Simulation summary

the O3≡Si• center with its central Si replaced by Sb near the polar-face 4H-SiC/SiO₂ interface (4.6 Å into the amorphous SiO2 from interface 1, the Si face, (0001), of 4H-SiC against SiO2) was studied in DFT-HSE06 (remark: one site in one model; not checked against measurements), where its passivation reaction energy (negative if exothermic) exchanging atoms with rhombohedral Sb and Si (Fermi level at mid-gap of 4H-SiC) equals 1.80 eV.